Calculated properties

- GeSi3O8 (space group Immm): PW91 (remark: doubtful: it includes the strain energy of another functional's geometry) energy relative to the Cmmm ordering 3.894 meV per atom
- VW (space group Pm-3m): r2SCAN (remark: doubtful: it includes the strain energy of another functional's geometry) energy relative to the Cmmm ordering -2.210 meV per atom
- TaW (space group R-3m): MACE-MPA-0 (machine-learned potential) energy relative to the Cmmm ordering -8.306 meV per atom
- Mg4S2SeTe (space group P2/m): PET-OMat-S (machine-learned potential) energy relative to the Cmmm ordering -23.91 meV per atom
- YScIn2N4 (space group Imma), Imma order with 62% unlike pairs: SCAN (remark: doubtful: it includes the strain energy of another functional's geometry) energy relative to the Cmmm ordering -0.345 meV per atom
- W2TeO9 (space group Imma), Imma order with 44% unlike pairs: LDA (remark: doubtful: it includes the strain energy of another functional's geometry) energy relative to the Cmmm ordering -15.16 meV per atom